DFT results

We ran r2SCAN meta-GGA on Ta2NbRh9 [No. 164] and found that its mass density is 13.24 g/cm3, its mean nearest-neighbor separation is 2.730 Å, its cell parameter a is 5.464 Å, its c lattice constant is 6.697 Å and its avg. NN distance at the Nb site (12 neighbors) is 2.734 Å.
We ran r2SCAN meta-GGA on Y2RuFeZn [No. 44] and found that its mass density is 6.724 g/cm3, its mean nearest-neighbor separation is 2.657 Å, its cell parameter a is 4.240 Å, its unit-cell edge length b is 8.513 Å, its c lattice constant is 5.475 Å and its avg. NN distance at the Fe site (10 neighbors) is 2.859 Å.
When CoNiCd2 [No. 123] is calculated with r2SCAN meta-GGA, the mass density is 9.798 g/cm3, the mean nearest-neighbor separation is 2.662 Å, the cell parameter a is 4.310 Å, the c lattice constant is 3.124 Å and the avg. NN distance at the Cd site (8 neighbors) is 2.662 Å.
We ran r2SCAN meta-GGA on LuNbO4 [No. 14] and found that its mass density is 7.211 g/cm3, its mean nearest-neighbor separation is 2.005 Å, its cell parameter a is 5.805 Å, its unit-cell edge length b is 4.907 Å, its c lattice constant is 5.768 Å and its lattice angle β of the conventional cell is 111.5 degrees.
We ran HSE06 hybrid DFT on Na2InAlSe4 [No. 82] and found that its mass density is 3.661 g/cm3, its mean nearest-neighbor separation is 2.543 Å, its cell parameter a is 6.635 Å, its c lattice constant is 10.38 Å and its avg. NN distance at the Na site (4 neighbors) is 2.898 Å.
We ran r2SCAN meta-GGA on Co2FeSi [Fm-3m] (-1.2% uniaxial strain along [001]) and found that its mass density is 7.663 g/cm3, its mean nearest-neighbor separation is 2.422 Å, its d_min(Si–first shell) is 2.422 Å, its first-shell Si bond distance (max.) is 2.422 Å and its average lateral strain is 0.402 %.
When BaMnCoP2 [No. 119] is calculated with DFT (PBEsol), the mass density is 5.995 g/cm3, the mean nearest-neighbor separation is 2.412 Å, the cell parameter a is 3.779 Å, the c lattice constant is 12.15 Å and the avg. NN distance at the Ba site (22 neighbors) is 3.563 Å.
When ZrCuAg2 [No. 139] is calculated with r2SCAN meta-GGA, the mass density is 8.980 g/cm3, the mean nearest-neighbor separation is 2.866 Å, the cell parameter a is 4.177 Å, the c lattice constant is 7.853 Å and the avg. NN distance at the Cu site (12 neighbors) is 2.896 Å.
When LiNaNb2O6 [No. 25] is calculated with r2SCAN meta-GGA, the mass density is 4.126 g/cm3, the mean nearest-neighbor separation is 1.965 Å, the cell parameter a is 3.907 Å, the unit-cell edge length b is 7.830 Å, the c lattice constant is 4.101 Å and the avg. NN distance at the Li site (12 neighbors) is 2.700 Å.
When LaYCu4 [F-43m] is calculated with DFT (PBEsol), the mass density is 7.827 g/cm3, the mean nearest-neighbor separation is 2.755 Å, the cell parameter a is 7.423 Å and the avg. NN distance at the Cu site (6 neighbors) is 2.624 Å.
We ran r2SCAN meta-GGA on Sn [P21/m] and found that its mass density is 5.398 g/cm3, its mean nearest-neighbor separation is 2.831 Å, its cell parameter a is 7.396 Å, its unit-cell edge length b is 4.669 Å, its c lattice constant is 10.95 Å and its lattice angle β of the conventional cell is 105.0 degrees. As measured, Sn (white, tetragonal, I41/amd) has a density of 7.31 g/cm³ (298 K).
When Mg2AsP3 [No. 5] is calculated with HSE06 hybrid DFT, the mass density is 2.709 g/cm3, the mean nearest-neighbor separation is 2.353 Å, the cell parameter a is 9.017 Å, the unit-cell edge length b is 7.596 Å, the c lattice constant is 4.434 Å and the lattice angle β of the conventional cell is 119.1 degrees.
When BeMgCd2Se4 [P-42m] is calculated with r2SCAN meta-GGA, the mass density is 4.791 g/cm3, the mean nearest-neighbor separation is 2.409 Å, the cell parameter a is 5.840 Å, the c lattice constant is 5.833 Å and the avg. distance from Se to its 4 NNs is 2.536 Å.
We ran rVV10 on V4Se4BrCl3 [No. 8] and found that its mass density is 4.369 g/cm3, its mean nearest-neighbor separation is 2.482 Å, its cell parameter a is 12.12 Å, its unit-cell edge length b is 7.246 Å, its c lattice constant is 8.567 Å and its lattice angle β of the conventional cell is 134.5 degrees.
We ran r2SCAN meta-GGA on Al2Ge2Se3S [No. 42] and found that its mass density is 4.228 g/cm3, its mean nearest-neighbor separation is 2.434 Å, its cell parameter a is 6.149 Å, its unit-cell edge length b is 10.84 Å, its c lattice constant is 11.04 Å and its avg. distance from Ge to its 6 NNs is 2.951 Å.
When V3Nb5 [No. 123] is calculated with r2SCAN meta-GGA, the mass density is 7.872 g/cm3, the mean nearest-neighbor separation is 2.729 Å, the cell parameter a is 3.183 Å, the c lattice constant is 12.85 Å and the avg. NN distance at the Nb site (8 neighbors) is 2.785 Å.
When Cs2H2SSe [No. 6] is calculated with r2SCAN meta-GGA, the mass density is 3.197 g/cm3, the mean nearest-neighbor separation is 2.034 Å, the cell parameter a is 4.924 Å, the unit-cell edge length b is 5.529 Å, the c lattice constant is 7.401 Å and the lattice angle β of the conventional cell is 102.4 degrees.
When AlIn3PAsSb2 [Cm] is calculated with r2SCAN meta-GGA, the mass density is 5.087 g/cm3, the mean nearest-neighbor separation is 2.555 Å, the cell parameter a is 8.700 Å, the unit-cell edge length b is 8.759 Å, the c lattice constant is 7.546 Å and the lattice angle β of the conventional cell is 125.1 degrees.
When Cd2SnSiN4 [I-4] is calculated with DFT (PBEsol), the mass density is 6.589 g/cm3, the mean nearest-neighbor separation is 1.921 Å, the cell parameter a is 4.904 Å, the c lattice constant is 8.963 Å and the avg. NN distance at the Cd site (4 neighbors) is 2.253 Å.
When MgZnSi2SbP3 [No. 1] is calculated with HSE06 hybrid DFT, the mass density is 3.422 g/cm3, the mean nearest-neighbor separation is 2.343 Å, the cell parameter a is 5.657 Å, the unit-cell edge length b is 5.761 Å, the c lattice constant is 6.628 Å and the avg. distance from P to its 4 NNs is 2.376 Å.
We ran HSE06 hybrid DFT on CeSn3O8 [No. 221] and found that its mass density is 7.582 g/cm3, its mean nearest-neighbor separation is 2.217 Å, its cell parameter a is 5.152 Å, its avg. distance from Ce to its 8 NNs is 2.297 Å and its avg. distance from Sn to its 8 NNs is 2.210 Å.
We ran r2SCAN meta-GGA on Zr2AgAuZn2 [Amm2] and found that its mass density is 9.670 g/cm3, its mean nearest-neighbor separation is 2.727 Å, its avg. distance from Ag to its 11 NNs is 2.903 Å and its avg. distance from Au to its 11 NNs is 2.895 Å.
When SrLaAuGa [No. 216] is calculated with r2SCAN meta-GGA, the mass density is 7.451 g/cm3, the mean nearest-neighbor separation is 3.293 Å, the cell parameter a is 7.604 Å and the avg. NN distance at the Sr site (8 neighbors) is 3.293 Å.
When RbK2Nb3O9 [No. 156] is calculated with r2SCAN meta-GGA, the mass density is 4.904 g/cm3, the mean nearest-neighbor separation is 2.067 Å, the cell parameter a is 5.713 Å, the c lattice constant is 7.025 Å, the avg. distance from K to its 12 NNs is 2.859 Å and the avg. distance from Rb to its 12 NNs is 2.869 Å.